DFT results

Q: What does r2SCAN+SOC give for the (10-10) surface of Y3RuAl3Sn2 [P-62m] (12.4 Å film) (remark: doubtful: it includes the strain energy of another functional's geometry)?
A: The surface energy is 1.15 J/m2.

Task: estimate the r²SCAN result for Au₅Ag₄Zn₄ [I4/m].
Answer: volume 16.4 Å³/atom

Task: estimate the GGA-PBEsol result for a neutral interstitial N atom in cubic ceria (24-atom cell).
Answer: largest shift of a host atom 0.207 Å

Q: What does optPBE-vdW give for a neutral Rh vacancy in Nb₂Ir₉Rh [P4/mmm] (48-atom cell)?
A: The density of states within about 0.4 eV of the Fermi level is 0.791 states/eV per atom.

Task: estimate the GGA-PBEsol result for Mg₂Ge₂PAs₃ [C2].
Answer: elastic Debye temperature 299.1 K

Q: What does HSE give for FeCoPt [I4mm]?
A: The magnetic moment is 1.86 μB/atom.

Q: What does r²SCAN give for the (100) facet of In₂AlN₃ [I-4m2] (5.1 Å film)?
A: The calculated band gap is 0.64 eV.

Q: What does PBEsol+SOC give for the (10-10) facet of TaWCo₄ [P-3m1] (4.0 Å film)?
A: The surface energy is 3.22 J/m2.

Q: What does HSE06+D3(BJ) give for a nanosheet of Nb₂WS₅Se [Cm] (1 layer)?
A: The calculated band gap is 0.00 eV.

Task: estimate the GGA-PBEsol result for a neutral Zn vacancy (site 1 of 5) in MgZn₇O₈ [Cm] (32-atom cell) (remark: doubtful: the moment doesn't fit the electron count, so bands are partly filled on this k-mesh).
Answer: net spin moment of the cell 1.658 μB and largest spin moment on one atom 0.270 μB

Q: What does HSE give for a neutral N vacancy (next to 5 Ti and 1 V) in Ti2VCN2 [I4mm] (30-atom cell, from the pure elements) (remark: doubtful: it includes the strain energy of another functional's geometry)?
A: The formation energy is 2.00 eV.

Task: estimate the OFR2 result for Al substituting for Zn (next to 8 Sc and 6 Zn) in Sc5FeZn4 [P4/mmm] (1 in 16) (remark: doubtful: it includes the strain energy of another functional's geometry).
Answer: substitution energy -0.14 eV

Q: What does r2SCAN+SOC give for neutral antisite Ge on the Al sublattice in Ca₂Zn₄AlGe₃ [P-4m2] (40-atom cell, from the pure elements) (remark: doubtful: it includes the strain energy of another functional's geometry)?
A: The formation energy is 0.18 eV.

Q: What does r2SCAN+D3(BJ) give for a nanosheet of NbTi₂Mo₂S₁₀ [Cm] (2 layers)?
A: The mean distance to the nearest neighbour is 2.418 Å, the height between the outermost atoms is 9.184 Å and the mean spacing of the layers is 6.025 Å.

Q: What does HSE give for the (101) surface of ScZr2Ni2 [P4/mbm] (10.4 Å film)?
A: The density of states within about 0.2 eV of the Fermi level is 0.700 states/eV per atom.

Task: estimate the GGA-PBEsol result for the (110) facet of Na₅Cl₄Br [C2/m] (3.8 Å film).
Answer: electron affinity 2.33 eV

Q: What does MS-PBEl give for Ca₂MnSbO₆ [C2/m] (remark: not the ground state)?
A: The largest spin moment on one atom is 3.647 μB.

Task: estimate the r²SCAN result for Ag₂CuPS₄ [Aem2].
Answer: hole mass (harmonic mean over directions) 0.958 m_e

Q: What does SevenNet-0 (machine-learned potential) give for MgZr₆Bi₂ [P-62m]?
A: The shear modulus (Hill average) is 18.80 GPa, the Young's modulus (Hill average) is 52.85 GPa, the elastic constant C11 is 126.4 GPa, the elastic constant C12 is 83.43 GPa, the elastic constant C13 is 84.48 GPa and the elastic constant C33 is 94.27 GPa.

Task: estimate the r²SCAN result for an In-for-Zn substitution (6-fold site) in Ti₃Zn₃N [Fd-3m] (1 in 12).
Answer: lattice constant a 11.48 Å, mean distance from the doped site to its 6 nearest neighbours 2.596 Å and change in volume per atom 2.149 %

Q: What does r²SCAN give for a neutral interstitial B atom in Mg₂Au₉Zn [P4/mmm] (24-atom cell)?
A: The density of states within about 0.4 eV of the Fermi level is 0.271 states/eV per atom.

Q: What does HSE06+D3(BJ) give for a neutral Mo vacancy (next to 3 S and 3 Se) in WMo2S3Se3 [P3m1] (36-atom cell) (remark: doubtful: the moment doesn't fit the electron count, so bands are partly filled on this k-mesh)?
A: The calculated gap between filled and empty levels is 0.000 eV, the net spin moment of the cell is 1.5 μB and the largest spin moment on one atom is 0.261 μB.

Task: estimate the HSE result for a neutral Na-on-Ba antisite (site 1 of 2) in NaBa3Ru2O9 [P-3m1] (30-atom cell).
Answer: density of states within about 0.4 eV of the Fermi level 0.415 states/eV per atom

Task: estimate the OFR2 result for a neutral Hf vacancy (14-fold site) in Hf₃InN [Cmcm] (30-atom cell).
Answer: density of states within about 0.4 eV of the Fermi level 0.518 states/eV per atom

Q: What does vdW-DF2 give for a neutral Ti-on-Pt antisite in TiPtS3Se [Cm] (36-atom cell, from the pure elements) (remark: doubtful: it includes the strain energy of another functional's geometry)?
A: The formation energy is -3.11 eV.

Q: What does r²SCAN give for a Ni-for-Pd substitution in Be₁₂Pd [I4/mmm] (1 in 4)?
A: The substitution energy is 0.85 eV.

Task: estimate the HSE result for Cu₂GaAlS₄ [I-42m].
Answer: calculated widest gap near the Fermi level 2.167 eV and calculated gap between filled and empty levels 2.167 eV

Task: estimate the r²SCAN result for a neutral Cr vacancy in WCrB [Immm] (30-atom cell, from the pure elements).
Answer: formation energy 2.43 eV

Q: What does r²SCAN give for K₂Sr₂Ge₂O₇ [P-3] (remark: doubtful: the cell is unstable against strain in DFT)?
A: The elastic constant C11 is 28.70 GPa, the elastic constant C12 is 52.84 GPa, the elastic constant C13 is 6.92 GPa, the elastic constant C33 is 55.45 GPa and the elastic constant C44 is -3.35 GPa.

Q: What does r2SCAN+rVV10 give for Mg₃Pd₁₂Al [P4/mmm]?
A: The density of states within about 0.4 eV of the Fermi level is 0.784 states/eV per atom.

Task: estimate the DFT-LDA result for the (100) facet of MgLaCu₂Al [I-4m2] (8.3 Å film) (remark: doubtful).
Answer: density of states within about 0.2 eV of the Fermi level 0.849 states/eV per atom

Task: estimate the PBEsol+DMFT result for Mg₄Rh₇As₆ [Im-3m].
Answer: largest lasting moment of a d shell in the paramagnet 0.072 μB and largest instantaneous moment of a d shell 1.168 μB